- monoclinic HfO2 (space group P21/c), Si on Hf's site next to Ti on Hf's site, charge -1, spin 1/2, about C1 symmetry, nucleus: O with 1 Ti at 2.12 Å and 3 Hf at 2.13 to 2.21 Å, 2.12 Å from the atom with the most spin: PBEsol on HSE06 geometries isotropic hyperfine interaction with the oxygen-17 nucleus 3.50 MHz, ¹⁷O anisotropic hfi parameter (A∥ − a)/2 -2.65 MHz, ¹⁷O quadrupolar coupling constant C$_Q$ -0.87 MHz, Voronoi spin population of the atom 0.021 electrons